Computed values

tetragonal tantalum (Ta) (P42/mnm), C trapped at a vacancy, the lowest of the inequivalent Ta sites by RPBE on rescaled r2SCAN geometries (remark: not checked against measurements; includes the vacancy's move to another kind of site) => log10 of the vacancy concentration per host atom required to trap 50% of the C at 100 °C -5.4, log10 of the vacancy concentration per host atom required to trap 50% of the C at 400 °C -3.2, log10 of the vacancy concentration per host atom required to trap 50% of the C at 800 °C -2.1
tetragonal Ta4N5 (I4/m), C trapped at a vacancy of N, the lowest of the inequivalent N sites by r2SCAN meta-GGA (remark: not checked against measurements) => log10 of the vacancy concentration per host atom required to trap 50% of the C at 100 °C -62.2, log10 of the vacancy concentration per host atom required to trap 50% of the C at 400 °C -34.7, log10 of the vacancy concentration per host atom required to trap 50% of the C at 800 °C -21.9